Calculated properties

At the r²SCAN level, an O atom (bonded to 3 In and 1 Zn; 2.69 Å from the defect) at an O vacancy holding one H (charge +1; as H on metal; the missing O was bonded to 2 In and 1 Zn; nearest metals In at 2.1 Å, In at 2.1 Å, Zn at 2.3 Å, Ga at 2.9 Å and Zn at 3.1 Å) in InGaZnO4 (amorphous) (remark: not checked against measurements; a learned potential made the glass; the structure isn't a minimum in HSE06; without the cell's charged background, about 0.2 eV higher per unit of positive charge; with the core hole its sign may differ) shows an initial-state O 1s binding energy relative to the average for oxygen in the defect-free film of -0.02 eV and an initial-state contribution to the O 1s binding energy shift, referenced to the same atom with no defect present of 0.01 eV.